Calculations on a sheet of Zr12S6Se17Cl with r²SCAN (remark: doubtful) yield an E_vac − EF of 5.0 eV.
Calculations on S_Se (site 2 of 4) in AsKSe₂ [Cc] (substituted fraction x = 1/16) with AM05 (remark: doubtful: it includes the strain energy of another functional's geometry) yield a substitutional energy of 0.0 eV.
With HSE, we obtain for neutral P_As (site 3 of 3) in As₃Nb₅P₃Ta [Imm2] (48-atom supercell, elemental reference states) (remark: doubtful: it includes the strain energy of another functional's geometry) an E_f of -0.5 eV.
With r²SCAN, we obtain for CaCuGaLa [F-43m] a D(E) averaged from about 0.2 eV below to about 0.2 eV above EF of 0.638 states/eV per atom and an average Fermi velocity of 4.562 10⁵ m/s.
Calculations on As substituting for S (site 3 of 3) in Sn4S3Se3Te2 [Pm] (1 in 6) with rVV10 yield a substitutional energy of 1.0 eV.
Calculations on neutral Sbᵢ in GaSb₂Ti₃Zr₃ [P-62m] (27 atoms per supercell) with DFT-LDA yield a D(E) averaged from about 0.4 eV below to about 0.4 eV above EF of 0.748 states/eV per atom.
With GW (G0W0@HSE06), we obtain for O₈Si₃Ti [P3m1] a theoretical electronic band gap of 7.9 eV.
With r²SCAN, we obtain for W2Ru3Ir3 [P-6m2] a lattice constant a of 5.479 angstrom and a unit cell dimension c of 4.373 angstrom.
Calculations on N_B (site 1 of 3) in B₄Ta₃W₃ [Cm] (substituted fraction x = 1/12) with GGA-PBEsol yield a D(E) averaged from about 0.4 eV below to about 0.4 eV above EF of 0.353 states/eV per atom.
Calculations on In₂P₂Ra [P6₃/mmc] with EV93 yield a theoretical widest gap in the density of states around EF of 0.364 eV and a theoretical energy gap between occupied and unoccupied states of 0.364 eV.
Calculations on an ordered Si₀.₅Ge₀.₅(010) slab [P2₁/m] (H-terminated 3.9 Å slab) with HISS yield an ionization potential of 5.6 eV.
With r²SCAN, we obtain for a CuF₄Pb(010) slab [C2/m] (11.5 Å thick film) a magnetic moment per atom of 0.1 μ_B/atom.